Calculated properties

formula; case; theory; remark; result
second transition state in the aqueous cleavage of the Si-O bond of Si(OH)3-OSO2OH (a cluster model of SiO2 in sulfuric acid) by acid hydrolysis with H3O⁺; "3 further explicit waters, etchant at 1 mol/L, associative path; at this point: Si-O breaks and H transfer"; ωB97M-V/SMD//B3LYP-D4; -; "Si-O Wiberg bond order (bond to the leaving group) 0.40; intrinsic atomic orbital charge on the central Si 1.90 e; intrinsic atomic orbital charge on the leaving O -0.94 e"
amorphous In-Ga-Zn oxide (In:Ga:Zn = 2:1:1); "In atom (bonded to 5 O; 3.46 Å from the defect) at interstitial H (charge -1; as H on metal; nearest metals Zn at 1.7 Å, Zn at 1.8 Å, In at 2.1 Å, In at 3.1 Å and In at 3.3 Å)"; r2SCAN; "not checked against measurements; a learned potential made the glass; usually not the lowest form at this charge; without the cell's charged background, about 0.2 eV higher per unit of positive charge; with the core hole its sign may differ"; "initial-state In 1s binding-energy shift (relative to its element's mean in the defect-free film) 0.05 eV; initial-state In 1s binding-energy shift (relative to the same atom without the defect) -0.05 eV"